Task: estimate the HSE06 result for the N_O defect in a-Ga-Zn-O (Ga/Zn = 5/1) (O site originally coordinated by two Ga at 1.81 and 1.92 Å and one Zn at 2.02 Å) (remark: a learned potential made the glass; not checked against measurements, and a related check on crystals missed; one site in one model).
Answer: ΔE for filling V_O with ½N2 (q = 0 → -1, EF = E_CBM, negative if favorable) -0.41 eV and ΔE for filling V_O with ½N2 (q = +2 → -1, EF = E_CBM, negative if favorable) -1.78 eV